HSE06 run on low quartz (silica), oxygen–silicon divacancy finished: metastable transition level above valence band (+1/0) = 1.21 eV, metastable transition level below conduction band (+1/0) = 6.57 eV
HSE06 run on m-hafnium oxide, pair made of Mg substituting for Hf and Sn substituting for Hf finished: metastable transition level above valence band (-3/-4) = 4.56 eV, metastable transition level below conduction band (-3/-4) = 1.13 eV
HSE06 run on anatase (titanium dioxide), N substituting for O finished: metastable transition level above valence band (+3/+2) = 1.83 eV, metastable transition level below conduction band (+3/+2) = 1.82 eV, metastable transition level above valence band (+2/+1) = 2.68 eV, metastable transition level below conduction band (+2/+1) = 0.96 eV, metastable transition level above valence band (+1/0) = 1.83 eV, metastable transition level below conduction band (+1/0) = 1.82 eV
HSE06 run on β-gallium oxide (C2/m, #12), pair made of S substituting for O and Zn substituting for Ga finished: metastable transition level above valence band (+1/0) = 2.23 eV, metastable transition level below conduction band (+1/0) = 1.95 eV, metastable transition level above valence band (0/-1) = 1.70 eV, metastable transition level below conduction band (0/-1) = 2.49 eV
r2SCAN run on baddeleyite (zirconia), pair made of Ca substituting for Zr and Ca substituting for Zr finished: metastable transition level above valence band (-3/-4) = 0.85 eV
HSE06 run on ordered Hf0.5Zr0.5O2 (Pc, #7), pair made of Al substituting for Hf and Mg substituting for Hf, ordered alloy structure finished: metastable transition level above valence band (-2/-3) = 1.56 eV, metastable transition level below conduction band (-2/-3) = 4.03 eV
r2SCAN run on 4H-SiC (P63mc), interstitial N next to interstitial N finished: metastable transition level above valence band (+1/0) = 0.94 eV, metastable transition level above valence band (-1/-2) = 1.86 eV
HSE06 run on corundum (alumina), pair made of Ge substituting for Al and La substituting for Al (remark: some electrons of Ge_Al–La_Al(-3) may be the host's own) finished: metastable transition level above valence band (-2/-3) = 7.36 eV, metastable transition level below conduction band (-2/-3) = 0.75 eV
r2SCAN run on β-Si3N4 (P63/m), Al on Si's site next to O on N's site (remark: the host may rearrange around Al_Si–O_N(-2)) finished: metastable transition level above valence band (-1/-2) = 3.61 eV
HSE06 run on HfSiO4 (I41/amd), N on O's site next to P on Si's site finished: metastable transition level above valence band (-1/-2) = 5.30 eV, metastable transition level below conduction band (-1/-2) = 1.94 eV
HSE06 run on InGaZnO4 (P2/m), Al on Ga's site next to N on O's site, an ordered alloy finished: metastable transition level above valence band (+3/+2) = 0.68 eV, metastable transition level below conduction band (+3/+2) = 2.31 eV, metastable transition level above valence band (+2/+1) = 1.27 eV, metastable transition level below conduction band (+2/+1) = 1.71 eV, metastable transition level above valence band (+1/0) = 0.93 eV, metastable transition level below conduction band (+1/0) = 2.05 eV
HSE06 run on rutile germanium dioxide, pair made of Ga substituting for Ge and N substituting for O finished: metastable transition level above valence band (+2/+1) = 1.13 eV, metastable transition level below conduction band (+2/+1) = 2.61 eV, metastable transition level above valence band (+1/0) = 1.27 eV, metastable transition level below conduction band (+1/0) = 2.47 eV, metastable transition level above valence band (0/-1) = 0.60 eV, metastable transition level below conduction band (0/-1) = 3.14 eV
HSE06 run on zinc-blende cadmium telluride (F-43m, #216), pair made of Ag substituting for Cd and As substituting for Te (remark: a lower state of Ag_Cd–As_Te(+1) may be missing) finished: metastable transition level above valence band (+2/+1) = 0.30 eV, metastable transition level below conduction band (+2/+1) = 1.22 eV
r2SCAN run on wurtzite gallium nitride, pair made of Ca substituting for Ga and Li substituting for Ga (remark: the host may rearrange around Ca_Ga–Li_Ga(0)) finished: metastable transition level above valence band (0/-1) = 0.76 eV
r2SCAN run on rutile SnO2 (P42/mnm), Al on Sn's site next to Ga on Sn's site (remark: the host may rearrange around Al_Sn–Ga_Sn(0)) finished: metastable transition level above valence band (0/-1) = -0.01 eV